According to PBEsol, Cs₃BrI₂ in P4/mmm, tetragonal has a mean atomic volume of 43.4 Å^3/atom.

At the PBEsol level, BaAl₂ZrO₆ in P4/mmm, tetragonal (at p = 5 GPa) shows a mean atomic volume of 10.2 Å^3/atom.

According to LDA, CdSn₅Se₆ in Cmm2, orthorhombic has a mean atomic volume of 25.5 Å^3/atom.

According to PBEsol, HfZrVN₃ in Imm2, orthorhombic has a mean atomic volume of 10.9 Å^3/atom.